Computed values

According to r2SCAN meta-GGA, CoAu2Zn8 in Immm, no. 71 has a nearest neighbours (Co–Zn) of 2.53 Å, a nearest neighbours (Zn–Zn) of 2.58 Å and a nearest neighbours (Au–Zn) of 2.64 Å.
At the r²SCAN+U+rVV10 level, MnScBr6 in C2/m, no. 12 shows a site moments (Mn) of 4.08 μB and a site moments (Sc) of 0.03 μB.
According to r²SCAN+rVV10, C8H12ClCu in P-1, no. 2 has a shear modulus of 4.8 GPa, a Young's modulus of 12.4 GPa, a Poisson ratio of 0.30, a density of 1.69 g/cm³, a hydrostatic bulk modulus of 10.0 GPa and a universal anisotropy index of 2.6.
At the r2SCAN meta-GGA level, Ca3W3N5 in P-1, no. 2 shows a states at Fermi level with spin-orbit coupling of 0.20 per eV per atom and a cohesive energy with spin-orbit coupling of 5.55 eV/atom.
According to r2SCAN meta-GGA, LaPd7As2 in I4/mmm, no. 139 has a quadrupole coupling size (As) of 27.0 MHz and a highest NQR line (As) of 13.5 MHz.
According to r2SCAN meta-GGA, SrPbHgO2Cl2 in Cm has an elastic constant (C44) of 20.9 GPa, an elastic constant (C55) of 11.4 GPa, an elastic constant (C66) of 13.4 GPa, an elastic constant (C15) of 0.6 GPa, an elastic constant (C25) of 0.7 GPa and an elastic constant (C35) of -2.3 GPa.
According to r2SCAN meta-GGA, Ba2AgZn2Al in Ibam has a mean Bader charge (Ba) of 1.06 e, a mean Bader charge (Ag) of -0.52 e, a mean Bader charge (Zn) of -0.95 e and a mean Bader charge (Al) of 0.29 e.
At the r2SCAN meta-GGA level, SrCu(SeO3)2 in C2/c, no. 15 shows a quadrupole coupling size (Cu) of 31.9 MHz, a highest NQR line (Cu) of 16.1 MHz, a field gradient Vzz (Se) of -34.6 ×10²¹ V/m² and a field gradient's asymmetry (Se) of 0.14.